[PBE] GaPbPt6 in P4/mmm, +1.5% biaxial strain in the (100) plane: volume per atom = 16.6 Å3/atom